Simulation summary

As dangling bond backed by one each of Al, Ga and In, with an Br atom added, near the interface of Al2O3 on As-terminated In0.5Ga0.5As(001), 0.8 Å into the In0.5Ga0.5As from interface 2, the lower As-terminated (001) face of In0.5Ga0.5As against Al2O3 by HSE (remark: one site in one model; the carrier is trapped on other atoms nearby; the site was built around H, so may be tight; a lower structure may be missing; the passivant also bonds to other atoms; a nearby site is lower; a lower state of another sort isn't counted; not checked against measurements) => dissociation energy for release of a free Br atom, defect charge q = 0 in both initial and final states 1.67 eV